DFT results

SnGeSi$_4$ in P3m1, neutral missing Si atom (site 7 of 8), 36-atom simulation cell, with respect to the elemental phases; r2SCAN+SOC (remark: doubtful: it includes the strain energy of another functional's geometry); ΔE$_f$ 1.37 eV